Task: estimate the HSE06 result for the $\mathrm{O_{C}}$–$\mathrm{B_{C}}$ pair in 4H-carborundum (space group P6$_3$mc) (4H polytype, charge 0, spin 1/2, on the hexagonal site of C and the quasi-cubic site of C, about Cs symmetry, nucleus: O with 3 Si at 1.81 to 1.88 Å, part of the defect, 2.63 Å from the atom with the most spin).
Answer: ¹⁷O Fermi contact term -169 MHz, ¹⁷O axial hyperfine parameter b with A∥ = a + 2b -10.0 MHz, electric quadrupole interaction constant eQV_zz/h of O-17 6.35 MHz, η$_{EFG}$ 0.09, net unpaired spin inside the atomic Voronoi polyhedron 0.110 electrons and net s-electron spin within the atom's projector augmented-wave sphere 0.018 electrons

Q: What does r2SCAN+rVV10 give for XeF$_2$ adsorbed on monolayer WSe$_2$ (freestanding) (molecularly adsorbed at 0.66 per nm²)?
A: The Bader net charge on the adsorbed molecule or its fragments is -0.03 e and the adsorption-induced vacuum level shift is 0.00 eV.

Task: estimate the harmonic transition-state theory on optB88-vdW//rev-vdW-DF2 result for detachment of the C(CH$_2$)CHCHCHCH ring from Rh(cyclo[C(CH$_2$)CHCHCHCH])* on Rh(211), with both the ring and Rh remaining adsorbed (remark: the same calculation in rev-vdW-DF2 missed its lab check on barriers).
Answer: log10 of the forward rate constant in s⁻¹ at 200 °C 7.8, log10 of the forward rate constant in s⁻¹ at 300 °C 8.7, log10 of the forward rate constant in s⁻¹ at 400 °C 9.3 and 300 °C reverse rate constant per site at unit coverages, log10(k/s⁻¹) 9.4

Task: estimate the r2SCAN+rVV10//PBE0-D3(BJ) result for the gas-phase reaction SiF2I2 → SiF2 + I2 (remark: not checked against measurements).
Answer: enthalpy of reaction at 298 K 301.5 kJ mol⁻¹

Q: What does LAK on r2SCAN geometries give for an In atom (neighbours O at 2.09, 2.10, 2.19, 2.22, 2.32 and 2.62 Å; nearest metal Zn at 2.98 Å; 3.04 Å from the defect) at interstitial H (charge +1; as a hydroxyl; nearest metals In at 2.6 Å, In at 2.6 Å, In at 3.0 Å, Ga at 3.2 Å and In at 3.8 Å) in In-Ga-Zn oxide (amorphous, 3:1:1 metal atomic ratio) (remark: such values missed their lab check, which had only other elements; a learned potential made the glass)?
A: The ¹¹⁵In nuclear quadrupole coupling constant (C_Q) is 293 MHz and the quadrupolar asymmetry is 0.55.

Task: estimate the rev-vdW-DF2//r2SCAN+rVV10 result for the reaction Mo(cht)(CO)3 → Mo(cht)(CO)2* + CO* (Mo(cht)(CO)3 = tricarbonyl(cycloheptatriene)molybdenum) on bare molybdenum(110) (1.12 nm² surface unit cell) (remark: not checked against measurements).
Answer: ΔE$_{rxn}$ (separated reactants → adsorbed products, surface annealed) -5.57 eV

Task: estimate the RPBE result for a Ge2O≡Si• center near the interface of HfO$_2$/SiO$_2$ with Si$_{0.75}$Ge$_{0.25}$(001) coherently strained to Si (0.4 Å into the Si0.75Ge0.25 from interface 4, the lower (001) face of Si0.75Ge0.25 against SiO2, total charge 0, reaction: among the atoms of Si• + H2S, a step that breaks Hf-S and forms Si-S and Hf-H) (remark: one path at one site in one model; not checked against measurements).
Answer: initial-state energy on the reaction path, measured from the bare neutral dangling bond and isolated H$_2$S 0.26 eV and energy of the final state with respect to the neutral dangling bond plus free H$_2$S 0.58 eV

Task: estimate the LDA result for monoclinic Hf$_{0.5}$Zr$_{0.5}$O$_2$, space group P21/c, with Al on 6.25% and Ta on 6.25% of cation sites (σ = 0, single SQS configuration, Hf$_{14}$Zr$_{14}$Al$_2$Ta$_2$O$_{64}$).
Answer: ⟨ε^S⟩, static relative permittivity 18.9, smallest principal static relative permittivity, strain-clamped 15.6, middle eigenvalue of the static dielectric tensor at fixed strain 19.7 and highest principal component of the static clamped-strain permittivity 21.3

Q: What does r2SCAN on r2SCAN+rVV10 geometries give for the reaction P-O + HCl → P-Cl + H-O of one molecule with one P-O bond in phosphosilicate glass (P/Si molar ratio 0.125, simulated as Si$_{32}$P$_4$O$_{74}$) (lowest identified by screening such bonds) (remark: barely checked against measurements; the glass is a bond-switching model; probably about 0.2 eV too low, to judge by coupled cluster on molecules; a higher saddle may lie on the way)?
A: The ΔE‡ (relative to the separated gas molecule and glass) is 1.52 eV.

Q: What does PBE0-D3(BJ)//ωB97X-D3(BJ) give for WOI⁻ formation by electron attachment to gas-phase WOI$_2$ with loss of a neutral iodine atom (remark: not checked against measurements; a ground state's spin is unsure)?
A: The thermochemical threshold E$_{th}$(0 K) is 1.68 eV.

Task: estimate the HISS result for an O vacancy with added Cl near the interface of amorphous Al2O3 on amorphous InGaZnO4 (2.0 Å into the amorphous Al2O3 from interface 1) (remark: one site in one model; a lower structure may be missing; not checked against measurements).
Answer: binding energy with respect to atomic Cl (positive = exothermic binding) at E$_F$ = E$_V$ of amorphous InGaZnO$_4$ 0.03 eV, binding energy of Cl relative to a free Cl atom (positive if bound), Fermi level at midgap of amorphous InGaZnO$_4$ 1.81 eV and energy gain on capture of a free Cl atom (positive if bound), Fermi level at the a-InGaZnO$_4$ conduction band minimum 3.58 eV

Q: What does optB88-vdW//r2SCAN+rVV10 give for the reaction Ru(tmm)(CO)3 → Ru(tmm)(CO)2* + CO (Ru(tmm)(CO)3 = tricarbonyl(trimethylenemethane)ruthenium) at a full inhibitor layer of 3-hexyne (bound by hexyne + H* → C6H11*; 2.5 per nm²) on amorphous HfO$_2$ surface with an OH density of 6.7 nm⁻² (1.19 nm² surface unit cell) (remark: not checked against measurements; a higher saddle may lie on the way; from a constrained structure, not a true saddle; one patch of a glass that a learned potential made)?
A: The transition-state energy referenced to the reactants at infinite separation is 2.66 eV, the activation energy E$_a$ referenced to the adsorbed state is 3.44 eV and the ΔE‡ shift of the TS level by the inhibitor (inhibited − uninhibited, best site on each) is 2.08 eV.

Task: estimate the LAK + Boltzmann transport with a constant mean free path result for B20 rhodium monosilicide (space group P2$_1$3) (r2SCAN-relaxed structure) (remark: not checked against measurements).
Answer: relative resistivity change in a transverse magnetic field (orbital effect, averaged over three axes, B times mean free path of 100 T nm) 1.6 %, relative resistivity change in a transverse magnetic field (orbital effect, averaged over three axes, B times mean free path of 1000 T nm) 64 %, orbital LMR at B × MFP = 100 T nm (mean of three axes) 0.33 % and orbital LMR at B × MFP = 1000 T nm (mean of three axes) 5.9 %

Task: estimate the r2SCAN result for the point defect $\mathrm{Ta_{i}}$ in hexagonal germanium oxide (remark: the guest may have taken a host atom's site).
Answer: Q$_{Bader}$(Ta), q = +4 3.04 e, Q$_{Bader}$(Ta), q = +3 2.98 e and Q$_{Bader}$(Ta), q = +1 2.98 e

Task: estimate the PBEsol result for a rutile TiO$_2$ supercell (8 formula units) containing 1 interstitial H plus 1 Al substituting for Ti (single-domain (001) film at 0 K, biaxial strain of -2%, lowest-energy atomic arrangement found, space group P1, ideal rutile basis with a ≤ b, constant-strain values) (remark: the same calculation in r2SCAN+rVV10 missed its lab check; undoped rutile TiO2 comes out much too soft).
Answer: through-thickness large-signal dielectric constant κ for a ±1 MV/cm field swing 129, out-of-plane ΔP at 1 MV/cm (stiffer polarity) 11.29 μC/cm2 and electrostatic energy density stored at 1 MV/cm in the dielectrically stiffer direction along the film normal 5.43 J/cm³

Q: What does transition-state theory on rev-vdW-DF2//r2SCAN+rVV10 give for 3-hexyne adsorbed on bare platinum(111) (1.07 nm² surface unit cell) (remark: this method missed its lab check on desorption; its electronic state is in doubt)?
A: The E$_a$(molecular desorption, 250 °C) in the Arrhenius rate law is 2.79 eV, the log10[k$_{des}$,mol (s⁻¹)] at 150 °C is -14.4, the log10[k$_{des}$,mol (s⁻¹)] at 250 °C is -8.0, the log10[k$_{des}$,mol (s⁻¹)] at 350 °C is -3.7 and the log10[k$_{des}$,mol (s⁻¹)] at 450 °C is -0.6.

Task: estimate the r2SCAN result for B_Si at the (001) stacking fault in TiSi$_2$ (titanium disilicide) (space group Fddd) (displacement vector 1/4[110], lattice parameters b < a < c) (remark: not checked against measurements).
Answer: ΔE$_{seg}$ (site adjacent to the fault plane, nearest position, negative = segregation favored) 0.105 eV and E$_{seg}$ at the most stable site near the fault, negative for binding 0.030 eV

Task: estimate the optB88-vdW on rev-vdW-DF2 geometries result for an ordered monolayer of the amine C6H7N (R-NH2 → RNH2*, R = phenyl) on anatase-type TiO$_2$ with a clean exposed (101) plane (areal density 3.45 nm⁻², 2-molecule supercell) (remark: this kind of calculation missed its lab check; such changes were mostly too negative).
Answer: change in work function after coating, taken as the vacuum-level step with band bending neglected -1.77 eV

Q: What does r2SCAN give for Tl5 Y3 (space group Cmcm) (r²SCAN geometry, b < a < c setting)?
A: The ballistic conductance per unit area across the (001) plane is 0.325 ×10¹⁵ S/m², the ballistic conductance per unit area across the (100) plane is 0.333 ×10¹⁵ S/m², the ballistic conductance per unit area across the (010) plane is 0.299 ×10¹⁵ S/m², the ballistic conductance per unit area across the (110) plane is 0.316 ×10¹⁵ S/m², the ballistic conductance per unit area across the (101) plane is 0.315 ×10¹⁵ S/m² and the ballistic conductance per unit area across the (011) plane is 0.317 ×10¹⁵ S/m².

Task: estimate the HSE06 result for an O vacancy near where Al$_2$O$_3$ meets the (0001) face of 4H-SiC (5.4 Å deep in a-Al$_2$O$_3$ on Si-face 4H-SiC (0001), interface 1, 3 Al neighbours) (remark: one site in one model; one charge is only metastable; this method missed its lab check).
Answer: defect level (+1/0) above E$_V$ of 4H-SiC -0.13 eV, (+1/0) level below E$_C$ of 4H-SiC 3.26 eV, thermodynamic charge-state transition energy (+1/0) measured from the valence band top of amorphous Al$_2$O$_3$ 1.98 eV and trap depth below the conduction band of amorphous Al$_2$O$_3$, +1/0 transition 3.46 eV

Task: estimate the r2SCAN+rVV10 result for w-AlN:Gd with Gd at 8.33% of cation sites ((0001) epitaxial film, +2% biaxial strain, alloy modeled by one Al$_{44}$Gd$_4$N$_{48}$ SQS).
Answer: mean net Bader charge of Al 2.49 e, mean net Bader charge of Gd 1.89 e and mean net Bader charge of N -2.44 e

Q: What does r2SCAN-D4/SMD//B3LYP-D4 with 12 explicit outer waters give for the aqueous ligand exchange reaction [SnF$_3$(OH)$_3$]²⁻ + HF → [SnF$_4$(OH)$_2$]²⁻ + H$_2$O (remark: not checked against measurements, and ωB97M-V/SMD's mean absolute error on binding constants is 1.8 log units)?
A: The decimal logarithm of the equilibrium constant K at 25 °C is 4.6.

Task: estimate the r2SCAN+rVV10 result for a vacancy of Mo in free-standing monolayer MoS2 (2H) under 2% biaxial compression (remark: not checked against measurements).
Answer: formation energy of the neutral defect relative to bulk bcc Mo 7.55 eV, neutral defect formation energy (Mo-rich) 7.55 eV and neutral defect formation energy (S-rich) 4.82 eV

Q: What does ωB97M-V//ωB97X-D3(BJ) give for the gas-phase dissociative electron attachment e⁻ + CrO2Cl(NH2) → CrO2Cl⁻ + NH2 (remark: not checked against measurements; unsure, as CCSD(T) disagrees; the double hybrid and the other functionals disagree)?
A: The thermochemical threshold E$_{th}$(0 K) is -0.92 eV.

Task: estimate the optB88-vdW//rev-vdW-DF2 result for Ru(dmbd) adsorbed on Ru(0001) (dmbd: 2,3-dimethylbutadiene) (remark: the same calculation in rev-vdW-DF2 missed its lab check).
Answer: ΔE$_f$ (vs. Ru(s), CH$_4$(g), H$_2$(g)) 4.64 eV

Task: estimate the r2SCAN ΔSCF result for In-Ga-Zn oxide (amorphous, 5:1:3 metal atomic ratio) (pristine structure from quench run 4) (remark: such values missed their lab check; a learned potential made the glass).
Answer: change in the site-averaged binding-energy spacing ΔE$_B$(O 1s − In 3d) on going from crystalline In$_2$O$_3$ to the sample 0.10 eV, change in the site-averaged binding-energy spacing ΔE$_B$(O 1s − Ga 2p) on going from crystalline β-Ga$_2$O$_3$ to the sample -0.40 eV and change in the site-averaged binding-energy spacing ΔE$_B$(O 1s − Zn 2p) on going from crystalline ZnO to the sample -0.51 eV

Q: What does DD-RSH-CAM give for the point defect $\mathrm{Na_{i}}$ in cubic boron monoarsenide (remark: a lower state may be missing; this method missed its lab check)?
A: The highest stable charge q is 1 e and the minimum stable charge state is 0.00 e.

Q: What does B2GP-PLYP-D3(BJ)//ωB97X-D3(BJ) give for the gas-phase ion-pair formation e⁻ + WCl5(OiPr) → WCl4(OiPr)⁺ + Cl⁻ + e⁻ (remark: not checked against measurements)?
A: The thermochemical threshold E$_{th}$(0 K) is 6.61 eV.

Q: What does r2SCAN give for an O vacancy near the interface of amorphous SiO2 on amorphous InGaZnO4 (1.2 Å into the amorphous InGaZnO4 from interface 2, at a site bonded to 3 In) (remark: one site in one model; an unsure charge correction; the same calculation in HSE06 missed its lab check)?
A: The effective U for charge state 0 is 1.52 eV.

Task: estimate the B2GP-PLYP-D3(BJ)//ωB97X-D3(BJ) result for the gas-phase dissociative electron attachment e⁻ + TiCl4(NCMe) → TiCl3(NCMe) + Cl⁻ (NCMe: acetonitrile) (remark: not checked against measurements).
Answer: thermochemical threshold E$_{th}$(0 K) -0.19 eV

Q: What does ωB97M-V//r2SCAN+rVV10 give for the reaction Al* + 3 F* + CH4(g) → Al vacancy + AlF2(CH3)(g) + HF(g) at a top Al atom (originally bonded to 2 O and 2 F) on amorphous Al$_2$O$_3$ with 7.2×10¹⁴ F atoms/cm² (surface unit cell of 1.11 nm²) (remark: r2SCAN+rVV10 missed its lab check on which materials etch; one patch of a glass that a learned potential made; the surface is metastable, as it has a lower form)?
A: The energy change of the overall reaction per etched atom is 4.85 eV.

Task: estimate the PBEsol on HSE06 geometries result for a vacancy of Si in HfSiO4 (space group I41/amd) (charge +1, spin 3/2, about Cs symmetry, nucleus: Si with 4 O at 1.63 Å, 3.69 Å from the atom with the most spin) (remark: this charge is never the stable one; a lower, rearranged state exists; the state is in doubt; the ground state is unsure; the isotropic part lacks core polarization).
Answer: ²⁹Si Fermi contact term -8.60 MHz and silicon-29 dipolar hyperfine coupling constant (A∥ − A$_{iso}$)/2 -1.13 MHz